Computed values

We ran r2SCAN with HSE06 band edges on a PtTe contact on ZnO (0001) (remark: this method failed its lab check) and found that its electron barrier is -0.77 eV and its hole barrier is 3.27 eV.
We ran r2SCAN+rVV10 with HSE06 band edges on the single-layer WSe2/Os (10-10) interface (remark: this method failed a lab check: a barrier's change between two contacts, against spectra) and found that its electron barrier is 0.858 eV and its hole barrier is 0.891 eV.
When RhAs on Si(111) is calculated with r2SCAN with HSE06 band edges (remark: this method failed its lab check), the electron barrier is 0.57 eV and the hole barrier is 0.55 eV.
We ran r2SCAN with HSE06 band edges on a HfRh contact on Si (111) (remark: this method failed its lab check) and found that its electron barrier is 0.51 eV and its hole barrier is 0.61 eV.